Simulation summary

## interstitial hydrogen in amorphous indium silicon zinc oxide (In:Si:Zn = 3:1:2), mean over samples, Fermi level at the conduction band minimum, against ½H2
HSE06 results
remark: a learned potential made the glass; not checked against measurements
formation energy at the most stable site (charge +1): -0.99 eV
formation energy at the most stable site (charge -1, counting only the hydride at -1): 0.48 eV